Simulation summary

DFT-PBEsol predicts that MgScTi4Co6 in I4/mmm (under an applied pressure of 15 GPa) has a volume change of -8.063 %.
RS-DDH predicts that NaPbCoH6 in F-43m has a computed band gap of 2.87 eV.
r2SCAN+D3(BJ) gives C5H6N2O5 in P-1 (+2.4% (001) biaxial strain) a distance from C to its farthest first-shell neighbor of 1.501 Å and a strain along the (001) plane normal of -1.790 %.
DFT-PBEsol predicts that Cs3SO4Cl in P-43m (remark: without LO-TO splitting) has a maximum zone-center phonon frequency (no LO-TO splitting) of 1006 1/cm.